Simulation summary

Compound	Space group	Theory	Shear modulus μ [GPa]	Modulus of elasticity [GPa]	experimental value
HfTiSn2O6	R3m	DFT-r2SCAN	45	122	-
CsPd<sub>2</sub>P<sub>2</sub>	I4/mmm	DFT-r2SCAN	21	53	-
CoAl3	P63/mmc	DFT-r2SCAN	80	202	-
Tc5Si3	I4/mcm	DFT-r2SCAN	113	298	-
Na2Si2O5	P21/c	DFT-r2SCAN	37	88	Na2Si2O5 (amorphous): shear modulus = 22.9 GPa, Young's modulus = 60.3 GPa
Mg<sub>2</sub>MnTi<sub>3</sub>O<sub>8</sub>	P2<sub>1</sub>3	DFT-r2SCAN	69	183	-
As<sub>3</sub>Se<sub>2</sub>	R-3m	r2SCAN+rVV10	17	45	-
Ir<sub>7</sub>Al	Fm-3m	DFT-r2SCAN	201	505	-
Ni<sub>3</sub>Cu<sub>2</sub>P<sub>8</sub>	P-1	DFT-r2SCAN	49	124	-
CrRu<sub>5</sub>B<sub>12</sub>	P-6m2	DFT-r2SCAN	214	520	-
Hf<sub>2</sub>CCl<sub>2</sub>	P-3m1	r2SCAN+D4	30	75	-
ScO	P6<sub>3</sub>/mmc	DFT-PBEsol	131	321	-
LiCu4Sn	F-43m	DFT-r2SCAN	34	93	-
CaHfGe<sub>2</sub>S<sub>6</sub>	R3	DFT-r2SCAN	15	38	-
K4Ba2Y2Se6IBr	Pm	DFT-r2SCAN	18	43	-
Ni<sub>4</sub>SiO<sub>7</sub>	P6<sub>3</sub>	r2SCAN+U	84	215	-